compound, symmetry, theory, result
Sn2Ni4Sr, "I4/mcm, No. 140", r2SCAN+rVV10, formation enthalpy -0.30 eV/atom
SnPdDy, "Pnma, No. 62", PBE, calculated density 9.62 g/cc; energy above the lowest-energy combination of other phases 16 meV per atom; density of states at the Fermi level 0.48 per eV per atom
AgNa2I4, "Cm, No. 8", r²SCAN, net magnetization 0.00 Bohr magnetons per atom
TiTaNb, Pnma, r²SCAN, formation enthalpy 0.04 eV/atom